First-principles data

Formula & Space group & Method & Electronic density of states near the Fermi level (within about 0.4 eV) [states/eV per atom] \\
\hline
Pt2Sn3 & P63/mmc & mTASK & 0.283 \\